Compound, System, Theory, Remark, Mean Bader charge of the interlayer's Ti atoms [e], Mean Bader charge of the interlayer's N atoms [e], Mean Bader charge of the interlayer's Si atoms [e]
fcc iridium(111) electrodes sandwiching roughly 10 Å of melt-quenched Ti3SiN4, "E_min of 3 small samples, layers bottom to top, close-packed rows parallel, leads mutually aligned", DFT (r2SCAN), a learned potential made the glass; the film has at least partly crystallized, 1.90, -1.80, 2.76